Computed values

* initially bare Ru(10-10), then modified (added O: 13.1 per nm²), recoil ejection of O from the surface, kick along the outward normal to the O atom, which has 2 O-Ru bonds to the surface and is outermost, 0.92 nm² cell at 0 K, one trajectory after a recoil of 5.101 eV: r²SCAN molecular dynamics magnetic moment within the O's atomic spheres (at 7.35 fs) 0.00 μB, magnetic moment within the O's atomic spheres (at 17.44 fs) 1.11 μB, magnetic moment within the O's atomic spheres (at 32.83 fs) 1.36 μB, magnetic moment within the O's atomic spheres (at 53.83 fs) 1.50 μB